DFT results

Compound	Symmetry	Case	Theory	Remark	Result
fluorinated wurtzite ZnO (10-10) surface with an F coverage of 11.9 nm⁻²	-	ligand transfer F* + SiCl3(CH3) → Cl* + SiFCl2(CH3), which hands Cl to a top Zn atom (originally bonded to 4 F and 1 O), surface unit cell of 1.34 nm²	r²SCAN+rVV10	the surface is metastable, as it has a lower form	Cl-Zn distance at the transition state (a bond that the reaction forms) 2.39 Å; Si-F distance at the transition state (a bond that the reaction forms) 1.78 Å; Si-Cl distance at the transition state (a bond that the reaction breaks) 2.40 Å; F-Zn distance at the transition state (a bond that the reaction breaks) 2.24 Å; lower bound on the transition state's imaginary frequency 53 cm-1
COOH on CO-precovered Rh(111) (6.0 CO/nm²)	-	1.01 nm² surface supercell	rev-vdW-DF2	this method missed its lab check on clean surfaces	formation energy (against H2O(g), CH4(g) and H2(g)) 1.11 eV; change in adsorption energy from the clean surface (positive if weaker) -0.05 eV
Ru(0001) (bare) vs. AlN(0001) (top Al sites: 3/4 NH2, 1/4 NH3)	-	initial uptake of tricarbonyl(trimethylenemethane)ruthenium after the inhibitor bis(dimethylamino)dimethylsilane (100 Pa; a layer with a one-molecule gap in each cell wherever it stays), precursor gas at 10 Pa	transition-state theory on optB88-vdW//r²SCAN+rVV10 (no better than guessing on published processes)	r2SCAN+rVV10 missed its lab check on sticking probabilities; first steps on ideal surfaces, not a film's selectivity; this approach missed its lab check on selectivity; uptake on AlN may be too low; uptake on Ru(0001) may be too high	log10 of the uptake rate on Ru(0001) over that on AlN (150 °C) 16.9; log10 of the uptake rate on Ru(0001) over that on AlN (250 °C) 14.4; log10 of the uptake rate on Ru(0001) over that on AlN (350 °C) 12.6
aqueous cleavage of the As-O bond of As(OH)2-OAs(OH)2 (a cluster model of the native oxide of a III-V compound of As) by acid hydrolysis with H3O⁺	-	associative pathway, 3 additional explicit waters, etchant concentration 1 mol/L	LC-ωPBE-D3(BJ)/SMD//B3LYP-D4	this method missed its lab check; in ωB97M-V/SMD it lies below a neighboring minimum, so is no barrier from that side; probably too high, as the hydronium must stay beside the bond	Gibbs energy of the first transition state relative to the separated reactants (As-O forms, 25 °C) 64.9 kJ/mol; Gibbs energy of the second transition state relative to the separated reactants (As-O breaks and H transfer, 25 °C) 59.5 kJ/mol
the aqueous oxidation of the Ge-Si bond of GeH(SiH3)2-SiH3 (a cluster model of SiGe) by HO2⁻	-	3 further explicit waters, etchant at 1 mol/L, multistep oxidation	PBE0-D3(BJ)/SMD//B3LYP-D4	this method missed its lab check; no saddle was found, so a constrained structure stands in for it	Gibbs energy of the second transition state relative to the separated reactants (Ge-Si breaks, 25 °C) 25.3 kJ/mol
Ga1 In1 O4 Zn1	P2/m, No. 10	nitrogen at an interstitial site, cation-ordered structure, total magnetic moment 0 μB for q = +3 and 1 μB for q = +2	HSE	an unsure charge correction; such barriers missed their lab check, and real ones can be far lower	Marcus capture barrier (electron capture at charge +3) 0.07 eV; classical capture barrier from the configuration-coordinate curves (hole capture at charge +2) 0.04 eV; Marcus capture barrier (hole capture at charge +2) 0.04 eV
N in place of one Ta atom 3.3 Å below the N-terminated ε-TaN(10-11) surface	-	N relaxes off the site	BEEF-vdW on rescaled rev-vdW-DF2 geometries	the same calculation in rev-vdW-DF2 missed its lab check on pure metals	substitution energy (N taken from gaseous NH3 minus 3/2 H2, Ta returned to solid Ta) 5.70 eV
amorphous mixed oxide of indium, gallium and zinc in the atomic proportions 1:3:2	-	Zn atom (bonded to 4 O; 3.86 Å from the defect) at interstitial H (charge -1; as a hydroxyl; nearest metals Zn at 2.6 Å, In at 2.6 Å, In at 2.7 Å, Ga at 3.0 Å and Ga at 3.1 Å)	r²SCAN	not checked against measurements; a learned potential made the glass; metals trap two of the electrons, and in HSE06 such forms are almost never as stable as charge +1; without the cell's charged background, about 0.2 eV higher per unit of positive charge; with the core hole its sign may differ	initial-state Zn 1s binding-energy shift (relative to its element's mean in the defect-free film) -0.40 eV; initial-state Zn 1s binding-energy shift (relative to the same atom without the defect) -0.23 eV
decomposition of surface-bound CHNH2 to surface-bound CNH2 and hydrogen adatom on Cu(111)	-	-	harmonic transition-state theory on optB88-vdW//rev-vdW-DF2	the same calculation in rev-vdW-DF2 missed its lab check on barriers	log10 of the forward rate constant in s⁻¹ (200 °C) 4.7; log10 of the forward rate constant in s⁻¹ (300 °C) 6.1; log10 of the forward rate constant in s⁻¹ (400 °C) 7.1; log10 of the backward rate constant in s⁻¹ (300 °C, per site at unit coverages) 7.4
TiN(111)/Hf0.5Zr0.5O2 (orthorhombic)/TiN(111) + 5.6 O/nm²	-	added F atom (bonded to 2 Hf at 2.13 to 2.17 Å and 1 Ti at 2.20 Å; 2.0 Å into the orthorhombic Hf0.5Zr0.5O2 from the electrode's outer plane that the polarization points towards) at F on O's site (2.0 Å into the orthorhombic Hf0.5Zr0.5O2 from the electrode's outer plane that the polarization points towards) in a stack	r²SCAN	one small model of the interface; the oxide has a head-to-head domain wall	Bader charge of F (ground state) -0.85 e; gain of electrons on the atom with a core hole (in the bands within about 1 eV of the Fermi level) -0.01
low quartz (SiO2)	-	arsenic-on-silicon substitution complexed with fluorine at an interstitial site, charge -1, spin 1/2, about C1 symmetry, nucleus: As with 4 O at 1.77 to 1.86 Å and 1 F at 1.84 Å, part of the defect and with the most spin	HSE	this charge is never the stable one; the isotropic part lacks core polarization; in a test radical the isotropic part was over 25% off the all-electron value	principal ⁷⁵As hyperfine value (smallest in size) 4738 MHz; principal ⁷⁵As hyperfine value (middle in size) 4745 MHz; principal ⁷⁵As hyperfine value (largest in size) 5034 MHz
single Pb adatom on freestanding single-layer h-BN with an N-centred tetravacancy (central N and its three neighbours removed)	-	-	rev-vdW-DF2 on r²SCAN+rVV10 geometries	the same calculation in r2SCAN+rVV10 missed its lab check	binding energy (at its deepest site, against the free atom, positive if bound) 5.00 eV; energy relative to the free atom (at the transition state for passing through) -4.88 eV; energy relative to an adatom on the pristine sheet (at its deepest site) -4.51 eV; energy relative to an adatom on the pristine sheet (at the transition state for passing through) -4.39 eV
CH2ICHO adsorbed on Ru(0001)	-	-	optB88-vdW//rev-vdW-DF2	the same calculation in rev-vdW-DF2 missed its lab check; some starts fell apart, so it may be short-lived	adsorption energy (negative if bound) -2.05 eV; formation energy (against H2O(g), CH4(g), HI(g) and H2(g)) 1.02 eV
the gas-phase dissociative ionization e⁻ + Hf(NEt2)4 → Hf(NEt2)3⁺ (rearranged) + NEt2 + 2 e⁻	-	-	r²SCAN-D4//ωB97X-D3(BJ)	not checked against measurements	thermochemical threshold energy at 0 K 8.40 eV
SiCl2F2* → SiCl2F* + F* on the Si-terminated C54-TiSi2(111) surface	-	-	r²SCAN+rVV10//rev-vdW-DF2	not checked against measurements	reaction energy (each species adsorbed separately) -0.12 eV
gas-phase reaction Ni(CH2CHCH2)Cp → NiCp + CH2CHCH2	-	-	ωB97M-V//PBE0-D3(BJ)	not checked against measurements; unsure, as CCSD(T) disagrees	reaction enthalpy at 298 K 279.4 kJ/mol
clean 2×1-reconstructed Si(001) surface	-	band of the Si-H stretch of SiH bonded to two Cl and Si (one mode per cell) at the reacting site after the step SiH2Cl2(g) → SiHCl2* + H* (at the two atoms of one dimer (bare Si and bare Si)), 2.4 nm² supercell	GGA-PBEsol	not checked against measurements; the product may have lower forms	infrared intensity (per cell, field normal to the surface) 0.2 km/mol
aqueous conversion of [Co(C2O4)2(H2O)2]²⁻ (octahedral, quartet, ligand bound by 4 carboxyl O) to [Co(C2O4)2(H2O)]²⁻ (trigonal bipyramidal, quartet, ligand bound by 4 carboxyl O)	-	balanced by liquid water; ligand, in any protonation state: oxalate	LC-ωPBE-D3(BJ)/SMD//B3LYP-D4 with no outer waters	not checked against measurements	standard Gibbs energy change at 25 °C 2.3 kJ/mol
gaseous InH3(NCMe)⁺	-	doublet, in loosely held pieces, cation of: (acetonitrile)trihydridoindium	ωB97X-D3(BJ)	-	shortest In-H distance 1.673 Å; In-N distance 2.263 Å
Cu_Ni in a-Ni60Nb40	-	sample mean, one value per site	PBEsol on r²SCAN geometries	not checked against measurements; a learned potential made the glass; only 2 sites gave a value; sites were chosen for an easy hop of the host's atom	binding energy to a neighbouring Ni vacancy (positive if they attract) 0.04 eV; barrier to hop into a neighbouring Ni vacancy 0.20 eV
the reaction AlCl* + H* → Al* + HCl* on Ir(111)	-	-	RPBE//rev-vdW-DF2	this method puts whole depositions too far uphill	reaction energy (each species adsorbed separately) 2.46 eV
gaseous Mn(EtCp)	-	name: (ethylcyclopentadienyl)manganese	ωB97M-V//ωB97X-D3(BJ)	-	vertical ionization energy 6.67 eV; adiabatic ionization energy 6.42 eV
heavily In-doped 4H-SiC (P6_3mc) with 2.08% substitution on the Si sublattice (1.0×10²¹ cm⁻³)	-	periodic array of neutral dopants, site beside 4 C (hexagonal), at the undoped r2SCAN lattice, site symmetry 3m	r²SCAN	the same calculation in HSE06 missed its lab check; another form is close in energy, and other methods may prefer it	change from spin-orbit coupling in the optical effective mass (undoped host with as many holes in rigid bands) 0.0 %
Ga-Zn-O in the amorphous phase (Ga:Zn at. ratio 1:1)	-	O vacancy (charge +1; the missing O was bonded to 2 Ga and 1 Zn; nearest metals Ga at 1.9 Å, Zn at 1.9 Å, Ga at 2.5 Å, Zn at 3.0 Å and Ga at 3.4 Å)	HSE	not checked against measurements; a learned potential made the glass	energy relative to the mean of the two neighbouring charge states (positive if this form is never stable) 2.28 eV
rearranged form of bare β-Ga2O3(010), after replacing 10.2 O per nm² by S	-	reaction O(surface) + H2S(g) → S(surface) + H2O(g), surface unit cell of 1.37 nm²	rev-vdW-DF2//r²SCAN+rVV10	not checked against measurements; a rebuilt layer, which a real surface needn't reach	mean reaction energy (from zero up to this coverage) -0.58 eV; mean reaction energy (from 7.3 per nm² up to this coverage) -0.07 eV
antipolar Pbca polymorph of HfO2 co-substituted with gadolinium (6.25% of metal sites) and titanium (3.12% of metal sites) and compensated by oxygen vacancies (1.56% of oxygen sites)	-	zero stress, one Hf29Gd2TiO63 special quasirandom structure (SQS)	DFT-LDA	not checked against measurements	energy relative to the polar Pca21 phase -13.4 meV per formula unit
2% biaxially stretched free-standing 2H-WSe2 monolayer containing one selenium monovacancy	-	-	HSE	not checked against measurements	formation energy when neutral (from solid Se) 3.30 eV; formation energy when neutral (W-rich) 2.35 eV; formation energy when neutral (Se-rich) 3.30 eV
a-HfO2/a-InGaZn4O7 interface with a nearby oxygen vacancy	-	interface 1, depth 5.5 Å into a-InGaZn4O7, CN(In) = 1, CN(Zn) = 3, Fermi energy at the a-InGaZn4O7 VBM, molecular O2 as reference	HISS	one site in one model; not checked against measurements	formation energy (charge 0) 4.17 eV
aqueous-phase Ge–Ge cleavage reaction of GeH(GeH3)(OH)-GeH3 (a cluster model for Ge) with F⁻	-	direct reaction in 1 M etchant without forming an adduct, 3 extra explicit solvent waters	LC-ωPBE-D3(BJ)/SMD//B3LYP-D4	this method missed its lab check	Gibbs energy of the reactant complex relative to the separated reactants (25 °C) 31.2 kJ/mol; Gibbs energy of the first transition state relative to the separated reactants (Ge-F forms and Ge-Ge breaks, 25 °C) 137.5 kJ/mol; Gibbs energy of the intermediate relative to the separated reactants (with the bond broken and a new group on the center, 25 °C) 128.9 kJ/mol; Gibbs energy of the second transition state relative to the separated reactants (H transfer, 25 °C) 138.9 kJ/mol; Gibbs energy of the product complex relative to the separated reactants (25 °C) 54.1 kJ/mol
diamond-cubic Ge	Fd-3m, No. 227	substitutional rhodium, at the measured lattice, charge +1, atom: Ge with 1 Rh at 2.37 Å and 3 Ge at 2.48 Å, 2.4 Å from the defect	r²SCAN ΔSCF	such values missed their lab check; one k-point can split like atoms by about 0.3 eV	initial-state part of the Ge 2p shift (relative to the perfect crystal) 0.14 eV
single Mo adatom at a close-packed step on Mo(110) with 50% Sb in the edge row, at every other site	-	-	r²SCAN+rVV10	this method missed its lab check on metal adatoms; the adatom is metastable, as it's lower once it enters or rearranges the surface; the slab's magnetism may be an artefact; the added element's arrangement is assumed	adsorption energy at the step's foot, from the free atom (negative if bound) -5.059 eV
gaseous SnF4(AsH3)	-	name: (arsine)tetrafluorotin	binary-encounter-Bethe (BEB) theory on Hartree-Fock orbitals with an ωB97M-V threshold	not checked against measurements	electron-impact ionization rate coefficient (Maxwellian electrons, kT = 2 eV) 5.6e-17 m³/s; electron-impact ionization rate coefficient (Maxwellian electrons, kT = 3 eV) 7e-16 m³/s; electron-impact ionization rate coefficient (Maxwellian electrons, kT = 5 eV) 6.9e-15 m³/s; electron-impact ionization rate coefficient (Maxwellian electrons, kT = 10 eV) 5e-14 m³/s